Simulation summary

NiPtNbO6 (P42nm)
functional: r²SCAN+U
bulk modulus: 197 GPa

monoclinic Y<sub>15</sub>HfO<sub>24</sub> (C2)
functional: r²SCAN
bulk modulus: 151 GPa

orthorhombic Ba<sub>2</sub>SrBi<sub>2</sub> (Cmc2<sub>1</sub>)
functional: r²SCAN+rVV10
bulk modulus: 14.8 GPa

rhombohedral Ca<sub>6</sub>P<sub>3</sub>N (R-3)
functional: r²SCAN+rVV10
bulk modulus: 40.2 GPa

Sc8Ga2Si (C2/m)
functional: r²SCAN
bulk modulus: 64.8 GPa

monoclinic Ba<sub>2</sub>Te<sub>3</sub>O<sub>8</sub> (C2/c)
functional: r²SCAN+rVV10
bulk modulus: 12.9 GPa

cubic Cs<sub>2</sub>KScF<sub>6</sub> (Fm-3m)
functional: r²SCAN
bulk modulus: 38.0 GPa

Sr6ZrO8 (Fm-3m)
functional: r²SCAN
bulk modulus: 92.9 GPa